Compound; Symmetry; Case; Functional; Remark; Result
rhombohedral lanthanum aluminium oxide; -; calcium substituting for lanthanum paired with calcium substituting for lanthanum, lowest-energy configuration for each charge state; r²SCAN; "rough, as the host's stress is far from linear; not checked against measurements"; "lowest principal elastic dipole moment at charge 0 (positive sign: defect expands the lattice) -8.3 eV; P2 (q = 0), elastic dipole tensor eigenvalue with P1 ≤ P2 ≤ P3 (positive for expansion) 1.7 eV; largest principal value of the elastic dipole tensor in charge state 0 (positive for lattice expansion) 3.0 eV"
bixbyite In2O3; Ia-3; Ge on In's site next to Mg on In's site, charge +1, spin 1/2, on the In site with 6 O at a mean 2.18 Å and the In site with 6 O at a mean 2.19 Å, about C1 symmetry, nucleus: In with 5 O at 2.09 to 2.19 Å, 2.6 Å from the atom with the most spin; r2SCAN on HSE06 geometries; a lower, rearranged state exists; "¹¹⁵In nuclear quadrupole coupling constant -129 MHz; local spin population from Voronoi analysis -0.004 electrons"
gas-phase reaction Mo(Me-amd)3 + H2 → MoH(Me-amd)2 + HMe-amd; -; Me-amd: N,N'-dimethylacetamidinato; ωB97M-V//PBE0-D3(BJ); not checked against measurements; G(products) − G(reactants) at 700 K and 1 bar 75 kJ/mol
m-hafnium(IV) oxide; -; carbon substituting for oxygen paired with zirconium substituting for hafnium, +3 charge state, spin-1/2, at the O site with 3 Hf neighbors at an average distance of 2.08 Å, near-C1 symmetry; HSE; -; "sum of C atomic spin populations 0.55 electrons; sum of Hf atomic spin populations 0.16 electrons; sum of O atomic spin populations 0.29 electrons; sum of Zr atomic spin populations 0.01 electrons"